In experiments on BP (F-43m), the density is 2.97 g/cm³ (cubic) and the cohesive energy is 5.04 eV per atom (heats of formation). We ran r2SCAN+rVV10 on zinc-blende BP (space group F-43m) and found that its mass per unit volume is 2.98 g cm⁻³, its formation energy ΔEcp relative to the most competing phases is -305 meV atom⁻¹ and its cohesive energy is 5.42 eV atom⁻¹.
When elpasolite cesium silver bismuth bromide is calculated with rev-vdW-DF2, the mass per unit volume is 4.90 g cm⁻³ and the formation energy ΔEcp relative to the most competing phases is -2 meV atom⁻¹.